formula  space group  functional  calculated band gap [eV]
C14H10CdN6O6  C2/c  HSE  3.26
La4Ni2GaGe4  C2/m  r²SCAN  0.00